Calculated properties

trigonal HgAs₂ (space group P3̄m1) / strained cells' stresses (r2SCAN) / longitudinal modulus used as AMSET input: 35 GPa
monoclinic Cu₆HfTaTe₇I (space group Cm) / strained cells' stresses (r2SCAN+rVV10) / longitudinal modulus used as AMSET input: 65 GPa
CuAsTeSe (space group Pnma), temperature: 600, bands: hse06, carriers: holes, doping: 19 / strained cells' stresses (r2SCAN+rVV10) / longitudinal modulus used as AMSET input: 71 GPa
cubic K₄CdGa₁₂Sb₆P₄ (space group I4̄3m), temperature: 900, bands: hse06, carriers: electrons, doping: 19 / strained cells' stresses (r2SCAN) / longitudinal modulus used as AMSET input: 98 GPa
tetragonal Cu₃TaTe₄ (space group P4̄2m), temperature: 600, bands: hse06, carriers: holes, doping: 19 / strained cells' stresses (r2SCAN+rVV10) / longitudinal modulus used as AMSET input: 48 GPa
monoclinic Se₅S (space group C2), temperature: 600, bands: hse06, carriers: holes, doping: 19 / strained cells' stresses (r2SCAN+rVV10) / longitudinal modulus used as AMSET input: 34 GPa
tetragonal MgCd₄Te₅ (space group I4̄m2) / strained cells' stresses (r2SCAN+rVV10) / longitudinal modulus used as AMSET input: 59 GPa
Tl2InGaTe4 (space group P4/nbm) / strained cells' stresses (r2SCAN+rVV10) / longitudinal modulus used as AMSET input: 49 GPa
monoclinic CsRh₅S₈ (space group C2/m), temperature: 600, bands: hse06, carriers: holes, doping: 19 / strained cells' stresses (r2SCAN) / longitudinal modulus used as AMSET input: 128 GPa
orthorhombic NaAlBiSb₃ (space group Pnma), temperature: 600, bands: hse06, carriers: holes, doping: 19 / strained cells' stresses (r2SCAN+rVV10) / longitudinal modulus used as AMSET input: 46 GPa
BiSbTe3 (space group R3m), temperature: 600, bands: hse06, carriers: holes, doping: 19 / strained cells' stresses (r2SCAN+rVV10) / longitudinal modulus used as AMSET input: 56 GPa
hexagonal MoPo₂ (space group P6₃/mmc), temperature: 600, bands: hse06, carriers: electrons, doping: 19 / strained cells' stresses (r2SCAN+D4) / longitudinal modulus used as AMSET input: 68 GPa
RbCu2TaTe4 (space group Ama2), temperature: 300, bands: hse06, carriers: electrons, doping: 19 / strained cells' stresses (r2SCAN+rVV10) / longitudinal modulus used as AMSET input: 36 GPa
cubic Ba₂AgP (space group Fm3̄m), temperature: 600, bands: hse06, carriers: holes, doping: 19 / strained cells' stresses (r2SCAN+rVV10) / longitudinal modulus used as AMSET input: 70 GPa
monoclinic Sr₃LaBi₃ (space group C2) / strained cells' stresses (r2SCAN+rVV10) / longitudinal modulus used as AMSET input: 69 GPa
hexagonal Cs₂KSb (space group P6₃/mmc), temperature: 300, bands: hse06, carriers: holes, doping: 19 / strained cells' stresses (r2SCAN+rVV10) / longitudinal modulus used as AMSET input: 21 GPa